DFT results

Task: estimate the DFT-LDA result for layered hexagonal (held flat) GaN with Ca on 4.17% of the cation sites and Zr on 4.17% of the cation sites (stress-free, one quasi-random Ga44Ca2Zr2N48 cell) (remark: not checked against measurements).
Answer: lattice constant a 3.329 Å and lattice constant c 4.646 Å

Task: estimate the ωB97M-V//ωB97X-D3(BJ) result for the gas-phase dissociative electron attachment e⁻ + MoO2Cl(OiPr) → MoOCl(OiPr) + O⁻ (remark: not checked against measurements).
Answer: thermochemical threshold energy at 0 K 4.59 eV

Task: estimate the ωB97M-V//PBE0-D3(BJ) result for the gas-phase reaction AlH2(SiH3) → AlH + SiH4 (remark: not checked against measurements).
Answer: activation enthalpy at 298 K (one step) 175.3 kJ/mol, Gibbs energy of activation at 298 K and 1 bar (one step) 181 kJ/mol, Gibbs energy of activation at 500 K and 1 bar (one step) 185 kJ/mol and Gibbs energy of activation at 700 K and 1 bar (one step) 190 kJ/mol

Task: estimate the rev-vdW-DF2 result for a layer of atomically adsorbed nitrogen on the (110) face of tetragonal MoSi$_{2}$ terminated by molybdenum and silicon (1.25 nm² cell) (remark: not checked against measurements; the surface itself rearranges; may be far too high, as forms that rebuild the surface were set aside).
Answer: mean formation energy per adsorbate (12.0 per nm², against N2(g)) -0.47 eV, mean formation energy per adsorbate (13.6 per nm², against N2(g)) -0.38 eV and mean formation energy per adsorbate (16.8 per nm², against N2(g)) -0.11 eV

Task: estimate the PBEsol ΔSCF on r2SCAN geometries result for an O vacancy defect (Vac$_{O}$) in alpha-quartz GeO$_{2}$ (P3$_{1}$21) (charge 0, atom: O with 2 Ge at 1.75 to 1.77 Å, 2.9 Å from the defect) (remark: such values missed their lab check).
Answer: core-level O 1s binding-energy shift (relative to the perfect crystal) -0.33 eV

Task: estimate the r2SCAN meta-GGA result for an O atom (bonded to 4 In; 3.18 Å from the defect) at an O vacancy holding one H (charge -1; as H on metal; the missing O was bonded to 2 In and 1 Ga; nearest metals In at 1.4 Å, In at 1.9 Å, Ga at 2.2 Å, In at 3.4 Å and In at 3.4 Å) in In-Ga-O in the amorphous phase (In:Ga at. ratio 2:1) (remark: not checked against measurements; a learned potential made the glass; metals trap two of the electrons, and in HSE06 such forms are almost never as stable as charge +1; without the cell's charged background, about 0.2 eV higher per unit of positive charge; with the core hole its sign may differ).
Answer: initial-state O 1s binding-energy shift (relative to its element's mean in the defect-free film) -0.54 eV and initial-state O 1s binding-energy shift (relative to the same atom without the defect) -0.35 eV

Task: estimate the harmonic transition-state theory on r2SCAN+rVV10//rev-vdW-DF2 result for the reaction Me-amd* + H2O* → HMe-amd* + OH* on Ru(10-15) (HMe-amd: N,N'-dimethylacetamidine, Me-amd: N,N'-dimethylacetamidinate) (remark: the same calculation in rev-vdW-DF2 missed its lab check on barriers; no saddle, as the path falls straight to the products).
Answer: log10 of the forward rate constant in s⁻¹ (200 °C, per site at unit coverages) 7.6, log10 of the forward rate constant in s⁻¹ (300 °C, per site at unit coverages) 8.2, log10 of the forward rate constant in s⁻¹ (400 °C, per site at unit coverages) 8.6 and log10 of the backward rate constant in s⁻¹ (300 °C, per site at unit coverages) 7.1

Q: What does r2SCAN+rVV10 give for the reaction Al-N + H2 → Al-H + H-N of one molecule with one Al-N bond in non-crystalline AlN (at one 1.79 Å bond picked for a low product, with the attacked Al bonded to 4 N, and the leaving N to 3 Al at angles of 107° and 136° to the bond, at the transition state) (remark: a learned potential made the glass; the attacked bond doesn't fully break)?
A: The Bader charge of the attacked Al is 2.42 e, the Bader charge of the leaving N is -2.29 e, the Bader charge of the molecule's attacking H is 0.08 e and the Bader charge of the transferred H is -0.29 e.

Q: What does r2SCAN-D4//ωB97X-D3(BJ) give for the gas-phase reaction Hf(CH3)2Cp2 + Si(OH)(OSiH3)3 → Hf(CH3)Cp2(OH) + Si(CH3)(OSiH3)3 (second reactant: a molecular model of a lone silanol; surface modeled: silica) (remark: not checked against measurements)?
A: The reaction enthalpy at 298 K is -54.8 kJ/mol.

Q: What does r2SCAN meta-GGA give for an O atom (bonded to 3 In and 1 Zn; 3.11 Å from the defect) at an O vacancy holding one H (charge +1; as H on metal; the missing O was bonded to 2 In and 1 Ga; nearest metals In at 2.0 Å, In at 2.4 Å, Ga at 2.4 Å, Ga at 3.2 Å and Zn at 3.5 Å) in amorphous indium gallium zinc oxide with an atomic ratio of In:Ga:Zn = 3:1:2 (remark: not checked against measurements; a learned potential made the glass; without the cell's charged background, about 0.2 eV higher per unit of positive charge; with the core hole its sign may differ)?
A: The initial-state O 1s binding-energy shift (relative to its element's mean in the defect-free film) is 0.15 eV and the initial-state O 1s binding-energy shift (relative to the same atom without the defect) is 0.06 eV.

Task: estimate the HSE06 hybrid DFT result for Mn on Hf's site in HfSiO4 (I41/amd) (in its lowest form at each charge) (remark: not checked against measurements).
Answer: transition level above valence band (0/-1) 1.30 eV, pressure coefficient of the transition level's height above the valence band (0/-1) 16 meV/GPa and pressure coefficient of the transition level's depth below the conduction band (0/-1) 9 meV/GPa

Q: What does rev-vdW-DF2 give for Sb in place of one Si atom in the top plane of the Ni/Si-terminated NiSi(111) surface (axes b < a < c)?
A: The height of Sb above the clean surface's top atoms is 0.52 Å, the displacement of Sb from the lattice site is 0.57 Å, the distance from Sb to the nearest Ni is 2.57 Å, the distance from Sb to the nearest Si is 2.85 Å, the Bader charge of Sb is 0.26 e and the largest displacement of a host atom is 0.07 Å.

Task: estimate the rev-vdW-DF2 result for atomic B on Rh(111).
Answer: net Bader charge on the adsorbate 0.32 e, work function change on adsorption (one adsorbate per 1.01 nm²) 0.07 eV and highest harmonic wavenumber of the adsorbate 553 cm-1

Task: estimate the transition-state theory on HSE06-D3(BJ)//r2SCAN+rVV10 result for the reaction N (adatom) + As (top layer) → N (top layer) + As (adatom) (an adatom's exchange into the top layer) on clean (110) surface of GaAs (1.35 nm² cell) (remark: not checked against measurements).
Answer: log10 of the rate constant of crossing the barrier in s⁻¹ (from an intermediate, 400 °C) 1.6, log10 of the rate constant of crossing the barrier in s⁻¹ (from an intermediate, 550 °C) 3.6 and log10 of the rate constant of crossing the barrier in s⁻¹ (from an intermediate, 700 °C) 5.0

Task: estimate the r2SCAN meta-GGA result for the Ru(0001)/NiAl(110) contact with hcp Ru below and CsCl-type NiAl above (listed from the bottom up, matched at 11:6 surface cells, strained by up to 1.7%, close-packed rows parallel) (remark: an idealized interface).
Answer: net Bader charge per area of the lower Ru -5.0 e/nm² and net Bader charge per area of the upper NiAl 5.0 e/nm²

Task: estimate the ωB97M(2) with measured sublimation enthalpies and rev-vdW-DF2's formation energy of the solid result for the reaction TaCp(CO)4(g) + 3 Al(CH3)3(g) → Al3Ta(s) + CpH(g) + 5/2 C2H4(g) + 4 CO(g) + 4 CH4(g) (remark: the same calculation in ωB97M-V missed its lab check).
Answer: reaction enthalpy at 298 K 2.04 eV